r2SCAN+rVV10+SOC run on PbSn2ZnS4 (Cm) finished: ΔEf = -0.63 eV atom⁻¹
r²SCAN run on KZrNO5 (C2/c, No. 15) finished: calculated density = 3.749 g/cm³, mean nearest-neighbour distance = 1.655 Å, unit cell dimension a = 6.806 Å, cell length b = 8.914 Å, c lattice constant = 7.379 Å, lattice angle β of the conventional cell = 117.4 °
HSE06 run on Cs2LiInI4 (P2/m, No. 10) finished: calculated smallest direct gap = 3.514 eV
r²SCAN run on chalcopyrite BeSiN2 (I-42d) finished: ΔEf = -1.40 eV atom⁻¹
r²SCAN run on NaMgAu2In2 (P-3m1, No. 164) finished: density of states within about 0.2 eV of the Fermi energy = 0.276 states/eV per atom
GGA-PBEsol run on TiNi3Pt (Cm, No. 8) finished: compression modulus = 225 GPa
GGA-PBEsol run on Cd2Si2PSbAs2 (C2, No. 5), +2% [010] uniaxial strain finished: ΔE vs. the undeformed cell = 1.855 meV/atom, uniaxial stress (tension positive) = 1.246 GPa
GGA-PBEsol run on TiFe4Pd (F-43m) (remark: doubtful) finished: density of states within about 0.2 eV of the Fermi energy = 1.136 states/eV per atom, DOS spin polarization near EF = -20.29 %, VRH shear modulus G = 103.6 GPa, Hill-averaged Young's modulus = 260.4 GPa, C11 = 282.8 GPa, C12 = 126.7 GPa
N12 run on NbW2Si6 (C222, No. 21) finished: calculated band gap = 0.00 eV
r²SCAN run on BaAs2N (C2/m, No. 12) finished: calculated density = 5.361 g/cm³, mean nearest-neighbour distance = 2.128 Å, unit cell dimension a = 11.40 Å, cell length b = 7.765 Å, c lattice constant = 4.590 Å, lattice angle β of the conventional cell = 113.3 °
SevenNet-0+D3(BJ) (machine-learned potential) run on Be4IrIn (F-43m, No. 216) finished: ΔEf = -0.25 eV atom⁻¹
optB88-vdW run on VIr3 (Pm-3m), +3% uniaxial strain along [001], other dimensions held (remark: without LO-TO splitting) finished: top zone-centre optical mode = 168 cm^-1
GGA-PBEsol run on CoCuAl2 (Imm2, No. 44) finished: transverse acoustic velocity vT in polycrystalline form = 2.904 km s⁻¹, Debye temperature from elastic wave velocities = 423.2 K
rMS-RPBEl run on Mo6IrCu (P4/mmm) finished: density of states within about 0.2 eV of the Fermi energy = 0.757 states/eV per atom
r2SCAN+rVV10 run on Sn6SiO8 (F-43m, No. 216), at 10 GPa finished: calculated smallest direct gap = 1.121 eV
HSE06 run on K3AuO2 (Ibam, No. 72), cell parameters taken from K3AgO2 finished: mean nearest-neighbour distance = 2.358 Å, avg. NN distance at the Au site (2 neighbors) = 2.054 Å